First-principles data

compound & system & functional & remark & initial-state energy (molecule next to the bond) referenced to the free gas and the bare glass [eV] \\
\hline
hydrogenated amorphous SiCN with 39 atomic percent hydrogen (simulated as Si36N22C28H54) & reaction Si-H + HF → Si-F + H2 of one molecule with one Si-H bond, at one Si–H bond of length 1.49 Å chosen for a low saddle-point energy, with nearest neighbours 1 H, 2 N and 1 C for the attacked atom and 1 Si for the leaving atom & PBE0-D3(BJ) on r2SCAN+rVV10 geometries & not checked against measurements; the glass is a bond-switching model & -0.35 \\
porous OSG low-k dielectric (SiCOH) with Si:CH3 = 3:2 (represented by Si27C18O45H54) & reaction Si-O + HF → Si-F + H-O of one molecule with one Si-O bond, scission of a representative 1.62 Å bond, with 3 O and 1 C around the attacked silicon and 2 Si subtending 139° at the leaving oxygen & r2SCAN+rVV10 & not checked against measurements; the glass is a bond-switching model & -0.49 \\
densified amorphous SiO2 & reaction Si-O + HF → Si-F + H-O of one molecule with one Si-O bond, at one 1.64 Å bond picked for a low product, with the attacked Si bonded to 4 O, and the leaving O to 2 Si at an angle of 123° to the bond & PBE0-D3(BJ) on r2SCAN+rVV10 geometries & not checked against measurements; the glass is a bond-switching model & 0.20 \\
amorphous Si40C44H60 (SiC:H, [H] = 42 at.%) & reaction Si-Si + NH3 → Si-NH2 + H-Si of one molecule with one Si-Si bond, at one 2.39 Å bond picked for a low transition state, with the attacked Si bonded to 2 C and 2 Si, and the leaving Si to 1 H, 2 C and 1 Si at angles of 98°, 116° and 116° to the bond & rev-vdW-DF2 on r2SCAN+rVV10 geometries & not checked against measurements; the glass is a bond-switching model & 0.11 \\
amorphous hydrogenated silicon nitride (SiN:H) with 20 atomic percent hydrogen (simulation cell Si44N62H26) & reaction Si-H + CH3OH → Si-OCH3 + H2 of one molecule with one Si-H bond, one representative 1.48 Å bond, attacked Si coordinated by 1 H and 3 N, leaving H by 1 Si & r2SCAN+rVV10 & not checked against measurements; the glass is a bond-switching model & 0.00 \\
carbon-doped oxide (SiCOH) with one CH3 per Si (amorphous Si22C22O33H66 model) & reaction Si-O + HF → Si-F + H-O of one molecule with one Si-O bond, local geometry of one 1.63 Å bond selected for low product-state energy: target Si linked to 3 O and 1 C, outgoing O to 2 Si with a bridging angle of 135° & r2SCAN on r2SCAN+rVV10 geometries & not checked against measurements; the glass is a bond-switching model & -0.12 \\